DFT results

Within DD-PBE0 on HSE06 geometries, the Ga_{Si}-P_{Si} complex in quartz (silicon dioxide) [#154] (charge -1, spin 1/2, about C1 symmetry, nucleus: Si with 4 O at 1.61 to 1.62 Å, 3.03 Å from the atom with the most spin) (remark: this charge is never the stable one) is found to have a net spin on the atom (in its Voronoi cell) of 0.003 electrons.

The Caᵢ defect in diamond cubic silicon [#227] (charge +1, spin 1/2, about C3v symmetry, nucleus: Si with 4 Si at 2.35 to 2.36 Å, 8.07 Å from the atom with the most spin, mean of 6 alike) was studied in HSE06 (remark: probably depends on the cell's size), where its net spin on the atom (in its Voronoi cell) equals 0.004 electrons and its net s spin on the atom (in its PAW sphere) equals 0.002 electrons.

Within PBEsol on HSE06 geometries, a vacancy of Hf next to a vacancy of O in monoclinic HfO2 [P21/c] (charge -3, spin 1/2, on the O site with 3 Hf at a mean 2.08 Å, about C1 symmetry, nucleus: Hf with 7 O at 2.05 to 2.25 Å, 3.37 Å from the atom with the most spin) is found to have a net spin on the atom (in its Voronoi cell) of 0.011 electrons.

Within DD-PBE0 on HSE06 geometries, the O_{C}-V_{Si} complex in β-silicon carbide (3C polytype, charge +1, spin 3/2, about C3v symmetry, nucleus: Si with 4 C at 1.88 to 1.89 Å, 4.61 Å from the atom with the most spin, mean of 6 alike) (remark: a state with opposed spins is lower; not HSE06's ground state) is found to have a net spin on the atom (in its Voronoi cell) of 0.007 electrons.

Within HSE06, the O_{N}-V_{N} complex in orthorhombic disilicon dinitride oxide [#36] (charge -1, spin 1/2, about C1 symmetry, nucleus: Si with 1 O at 1.68 Å, 2 N at 1.76 to 1.80 Å and 1 Si at 2.36 Å, 2.36 Å from the atom with the most spin) is found to have a net spin on the atom (in its Voronoi cell) of 0.211 electrons, a net s spin on the atom (in its PAW sphere) of 0.017 electrons, a net p spin on the atom (in its PAW sphere) of 0.037 electrons and a net d spin on the atom (in its PAW sphere) of 0.018 electrons.

Within DD-PBE0 on HSE06 geometries, the B_{Si}-V_{Si} complex in zinc blende Si₀.₅Ge₀.₅ [#216] (an ordered alloy, charge -1, spin 1, about Cs symmetry, nucleus: Si with 4 Ge at 2.40 to 2.41 Å, 6.19 Å from the atom with the most spin, mean of 2 alike) is found to have a net spin on the atom (in its Voronoi cell) of 0.018 electrons.

Si on N's site next to a vacancy of N in beta-Si3N4 [P63/m] (charge +1, spin 1/2, on the N site with 3 Si at a mean 1.73 Å and the N site with 3 Si at a mean 1.74 Å, about C1 symmetry, nucleus: Si with 1 N at 1.94 Å and 3 Si at 2.17 to 2.22 Å, part of the defect, 3.6 Å from the atom with the most spin) was studied in HSE06, where its net spin on the atom (in its Voronoi cell) equals 0.008 electrons, its net s spin on the atom (in its PAW sphere) equals -0.001 electrons, its net p spin on the atom (in its PAW sphere) equals -0.002 electrons and its net d spin on the atom (in its PAW sphere) equals 0.002 electrons.